DFT results

compound  symmetry  case  functional  remark  E_m at -2% biaxial (001) in-plane strain [eV]
wurtzite GaN  P63mc  Ni migration by the interstitial mechanism, path: the lowest for long-range travel within one plane, charge +2  DFT (r2SCAN)  a rival form or path lies close; the supercell may bias an open shell's anisotropy; it may have changed its form; not checked against measurements  1.584